crystal	system	functional	remark	change in apparent activation energy relative to the clean surface, both measured from the gas phase [eV]
the reaction Ru(Me-amd)2(CO)2* → Ru(CH3NC(CH3)NCH2)(Me-amd)(CO)2* + H* on Ru(0001) precovered with 10.1 H per nm²	1.59 nm² cell, Me-amd: N,N'-dimethylacetamidinate	rev-vdW-DF2	this method missed its lab check on clean surfaces' barriers; a stray imaginary mode, so a lower structure may lie near; the search may have missed a lower arrangement of the layer; the clean surface was searched harder than the layer	1.29
reaction Ir(C2H4)2(acac)* → Ir(CH3C(O)CC(CH3)O)(C2H4)2* + H* on Ir(211) precovered with 6.6 CH3 per nm²	1.82 nm² cell, acac: acetylacetonate	optB88-vdW//rev-vdW-DF2	the same calculation in rev-vdW-DF2 missed its lab check on clean surfaces' barriers; the barrier may be far too high, as the path may not begin at the reactant's lowest pose; DFT didn't follow the whole path; it binds differently on the clean surface	3.04